[rev-vdW-DF2] MeOH adsorbed on bare TiN(100), coverage 0.86 per nm², intact (remark: the program warned about an electronic state): shortest bond from adsorbate O to surface Ti = 2.27 Å